Formula	Symmetry	Case	Method	Remark	Result
Mo	Im-3m	ordered alloy with Ca on 1 of 16 Mo sites, neutral Mo15Ca cell of symmetry Pm-3m, in tension along [100], other stresses relaxed	r2SCAN meta-GGA	-	stored elastic energy at 1% elongation 1.7 meV/atom; stored elastic energy at 2.5% elongation 10.2 meV/atom; stored elastic energy at 5% elongation 38.5 meV/atom; stored elastic energy at 7.5% elongation 80.8 meV/atom; stored elastic energy at 10% elongation 133.4 meV/atom; stored elastic energy at 12.5% elongation 192.2 meV/atom
trimethylsilylated α-cristobalite SiO2(101) (2.4 OSiMe3/nm², 2.4 OH/nm²)	-	N atom (in a molecule with no bond to the surface; bonded to 2 H and C; accepting an H bond from O) of intact adsorbed BuNH2, coverage 0.61 per nm²	r2SCAN on r2SCAN+rVV10 geometries	one of several forms of this termination	ground-state q_Bader(N) -1.21 e; Q_Bader of N (final state, incl. core-hole charge) -1.24 e; Bader electrons gained by the adsorbate upon core-hole creation (overestimates the charge transfer) 0.15
dimerized (100) surface of Si0.5Ge0.5 with (2×1) periodicity and one chlorine atom adsorbed on each dimer atom	-	O atom (in O3Ru; bonded to Ru) of reacted RuO4 (split into O2Ru (on Ge and Si), O (on Ge and Si) and O (on Si)), coverage 0.82 per nm²	r2SCAN ΔSCF on r2SCAN+rVV10 geometries	its lab check passed, but had no case like this; one random arrangement of the alloy; other products may be lower; less sure, as electrons probably drifted into a level that the hole pulls down	BE(O 1s) relative to E_vac of the surface prior to adsorption (single-line experimental calibration) 536.11 eV
Ge_Ti defect 0.4 Å beneath the Si/Ti-terminated (210) surface of TiSi	-	axes b < c < a	BEEF-vdW on rescaled rev-vdW-DF2 geometries	the same calculation in rev-vdW-DF2 missed its lab check on pure metals	ΔE_sub (Ge from Ge(s), Ti to Ti(s)) 2.04 eV; segregation energy ΔE_seg referenced to a like site 5.1 Å beneath the surface (negative values favour this site) -2.11 eV
clean (-111)-oriented monoclinic ZrO2 surface	-	Zn atom (bonded to 3 O of the surface) of the adsorbed product of the step ZnEt* → Zn* + Et* (earlier: ZnEt2 dissociates at its bond to Et), coverage 0.75 per nm²	PBEsol ΔSCF on r2SCAN+rVV10 geometries	its lab check passed, but had no case like this; its calibration, in a metal, may not carry over; the product may have lower forms; less sure, as electrons probably drifted into a level that the hole pulls down	BE(Zn 2p3/2) relative to E_vac of the surface prior to adsorption (single-line experimental calibration) 1027.72 eV
decomposition of surface-bound CH3CH2OH to surface-bound CH3CH2O and H on Ir(111) with 7.8 coadsorbed Cl atoms per nm²	-	1.03 nm² cell	rev-vdW-DF2	not checked against measurements; the layer rearranges into a higher form than its reference, and a lower one may exist; the search may have missed a lower arrangement of the layer	energy change of the surface reaction, each species adsorbed on its own 0.96 eV
β-Si3N4	P63/m	Mg on Si's site next to Si on N's site, on the N site with 3 Si neighbours at a mean 1.73 Å, net spin 1 μB at charge 0 and 0 μB at charge -1, in a metastable form at charge -1	HSE06 hybrid DFT	such barriers missed their lab check, and real ones can be far lower	Eb,n (classical, CC diagram, q = 0 before capture) 0.38 eV; electron capture barrier from Marcus theory (initial charge state 0) 0.31 eV
amorphous mixed oxide of indium, gallium and zinc in the atomic proportions 3:2:1	-	In atom (bonded to 6 O at 2.09 to 2.36 Å), defect-free, quenched sample 4	r2SCAN meta-GGA	such values missed their lab check, which had only other elements; a learned potential made the glass	QCC C_Q for In-115 318 MHz; EFG tensor asymmetry 0.48
a shorted capacitor of wurtzite Al0.67Sc0.33N (0001) between Pt(111) electrodes	-	8 cation planes thick, ordered alloy with zigzag chains of the rarer cation, fcc Pt strained to fit the film, abrupt single-domain model, polarized from bottom to top, with one added H atom in the layer of cation plane 5 from the bottom, one per 55 Å², neutral cell, planes counted from the interface that the polarization points away from	r2SCAN+rVV10	not checked against measurements	layer-resolved defect-induced band shift vs. EF (cation layer 1) -0.17 eV; layer-resolved defect-induced band shift vs. EF (cation layer 2) -0.37 eV; layer-resolved defect-induced band shift vs. EF (cation layer 3) -0.54 eV; layer-resolved defect-induced band shift vs. EF (cation layer 4) -0.66 eV; layer-resolved defect-induced band shift vs. EF (cation layer 5) -0.95 eV; layer-resolved defect-induced band shift vs. EF (cation layer 6) -0.62 eV
Si3H8/RhSi(011) (MnP-type, b < a < c setting, Si-terminated) with 8.8 Cl/nm² preadsorbed	-	1.58 nm² cell	RPBE//rev-vdW-DF2	the same calculation in rev-vdW-DF2 missed its lab check on clean surfaces; an adsorbed state may be short-lived; it may split as it lands	coverage-induced change in adsorption energy from the clean surface (positive if weaker) 0.79 eV
ordered Ga0.5Al0.5Sb	P-4m2	Rh at the Ga position, an ordered alloy	DD-RSH-CAM	a lower state may be missing; a charge may not be stable; unreliable, as a larger cell changes the relaxation energy greatly	lattice reorganization energy λ (e⁻ capture, initial q = +1) 0.28 eV; ⟨ħω⟩ (e⁻ capture, initial q = +1) 13 meV
parallel bilayer of MgCl2 on GaS with its upper layer shifted 7/12 of the cell's long diagonal from AbbA AbC stacking	-	sites lettered from the bottom, anions in capitals, strained to a common lattice, AbbA BcA is at 1/3	r2SCAN+rVV10	not checked against measurements	energy measured from the AbbA BcA stacking sequence 6.57 meV per unit cell; vertical separation between the closest atomic planes of neighboring layers 3.237 Å; potential step ΔV (upper minus lower vacuum) 84.6 mV
FeRu2(CO)12(s)	-	molecular crystal, space group Aea2, 4 formula units per primitive cell	rev-vdW-DF2	this method missed its lab check on differences between like compounds; melting and decomposition are ignored; this method overstates metal-organics' vapor pressures, on average over tenfold; a very soft mode may overstate the entropy and pressure; this functional's sublimation energies depend on the pseudopotentials	decadic logarithm of the saturation pressure p_sat in Pa at 0 °C -0.3; decadic logarithm of the saturation pressure p_sat in Pa at 25 °C 1.3; decadic logarithm of the saturation pressure p_sat in Pa at 50 °C 2.7; decadic logarithm of the saturation pressure p_sat in Pa at 100 °C 4.8; equilibrium sublimation temperature at p = 1 Torr 313 K
Si(100)-(2×1), with one NH2 and one H on each dimer, and every NH2 on the same side of the row	-	etch step (*Si)2(*SiH)Si(NH2) + HBr(g) → (*Si)2(*SiH)SiBr + NH3(g) (HBr replacing NH2), 1.18 nm² cell	transition-state theory on HSE06-D3(BJ)//r2SCAN+rVV10 with a CCSD(T) cluster correction	r2SCAN+rVV10 missed its lab check on barriers; a higher saddle may lie on the way; a lower path may exist; the saddle covers only a later part of the step	log10(k/s⁻¹) for barrier crossing from the adsorbed state at 25 °C 5.9; log10(k/s⁻¹) for barrier crossing from the adsorbed state at 250 °C 9.2; log10(k/s⁻¹) for barrier crossing from the adsorbed state at 600 °C 11.1
reaction Ni(acac)2* → Ni(CH3C(O)CHC(CH2)O)(acac)* + H* on Al-terminated NiAl(100)	-	acac: acetylacetonate	r2SCAN+rVV10//rev-vdW-DF2	the same calculation in rev-vdW-DF2 missed its lab check	energy barrier for the surface reaction from the adsorbed initial state 0.96 eV; saddle-point energy with respect to the gaseous reactant -6.07 eV
orthorhombic Sb2Se3	-	Sr at the Sb position, on the 4c site with 6 Se neighbours at a mean 2.95 Å, with the pure elements as reservoirs	rev-vdW-DF2 with HSE06 band edges	not checked against measurements	energy of defect formation with the Fermi level at the gap centre -3.42 eV; most stable charge state with the Fermi level at midgap -1 e
elementary step Ir(C2H4)* → C2H4* + Ir* on an Al/Ir-terminated IrAl(110) slab carrying 5.9 preadsorbed AlCl per nm²	-	1.02 nm² cell	harmonic transition-state theory on optB88-vdW//rev-vdW-DF2	the same calculation in rev-vdW-DF2 missed its lab check on clean surfaces' barriers; the layer rearranges into a higher form than its reference, and a lower one may exist; only an estimate, as no saddle converged	log10(kf/s⁻¹) at 200 °C -9.5; log10(kf/s⁻¹) at 300 °C -5.7; log10(kf/s⁻¹) at 400 °C -3.0
Hf(NEtMe)4 adsorbed on bare TiN(111), ending in Ti	-	coverage 0.68 per nm², intact	rev-vdW-DF2	may include a change of the slab's magnetic state; at best metastable, as a reacted form is lower in r2SCAN+rVV10	shortest bond from adsorbate N to surface Ti 2.23 Å
alpha-Al2O3	-	pair made of N at the O position and N at the O position, charge +1, C1 symmetry	HSE06 at r2SCAN's lattice	-	N–N bond length at the defect 1.419 Å
amorphous Ga-Zn mixed oxide with a molar Ga-to-Zn ratio of 2:1	-	O atom (neighbours Ga at 1.85 Å (which has 4 O), Zn at 1.91 Å (5 O), Zn at 1.96 Å (4 O); 2.95 Å from the defect) at interstitial H (charge -1; as H on metal; nearest metals Ga at 1.7 Å, Zn at 1.8 Å, Ga at 2.2 Å, Zn at 3.0 Å and Ga at 3.1 Å)	LAK ΔSCF on r2SCAN geometries	not checked against measurements; a learned potential made the glass; usually not the lowest form at this charge; without the cell's charged background, about 0.2 eV higher per unit of positive charge	O 1s core-level binding energy shift relative to the O average in the defect-free film -0.75 eV
gas-phase dissociative ionization e⁻ + Hf(CF3)(NMe2)3 → Hf(NMe2)3⁺ + CF3 + 2 e⁻	-	-	PBE0-D3(BJ)//ωB97X-D3(BJ)	not checked against measurements	0 K thermochemical limit for the reaction 8.80 eV
amorphous mixed oxide of indium, gallium and zinc in the atomic proportions 2:3:1	-	O atom (bonded to 3 In and 1 Zn; 2.73 Å from the defect) at an O vacancy holding two H (charge 0; as two H on metals; the missing O was bonded to 1 In and 2 Ga; nearest metals Ga at 2.0 Å, In at 2.1 Å, Ga at 2.5 Å, In at 3.0 Å and Ga at 3.4 Å)	r2SCAN meta-GGA	such values missed their lab check; a learned potential made the glass	C_Q (e²qQ/h) of ¹⁷O -1.67 MHz; EFG tensor asymmetry 0.56
amorphous Ga-Zn oxide (Ga:Zn = 1:5)	-	Zn atom (bonded to 4 O; 3.98 Å from the defect) at an O vacancy holding two H (charge 0; as two H on metals; the missing O was bonded to 4 Zn; nearest metals Zn at 2.0 Å, Zn at 2.1 Å, Zn at 2.4 Å, Zn at 2.8 Å and Zn at 2.9 Å)	LAK on r2SCAN geometries	such values missed their lab check; a learned potential made the glass; includes a lasting rearrangement of the glass	⁶⁷Zn NQCC (C_Q) -18.0 MHz
PtAl2	Fm-3m	fluorite-type structure, under a constant hydrostatic tension of 2 GPa, in tension along [111], other stresses relaxed, stress and strain counted from the hydrostatic state	r2SCAN meta-GGA	past the first instability in r2SCAN	volume change at 17.5% tensile strain 4.3 %; volume change at 20% tensile strain 4.9 %; volume change at 22.5% tensile strain 5.5 %; volume change at 25% tensile strain 6.6 %; volume change at 27.5% tensile strain 7.9 %; volume change at 30% tensile strain 9.5 %